DFT results

Task: estimate the PET-OMAD-S (machine-learned potential) result for TiNbGe<sub>2</sub>Si<sub>2</sub> (space group No. 22).
Answer: lowest zone-centre optic mode frequency (negative when imaginary) 136.6 cm^-1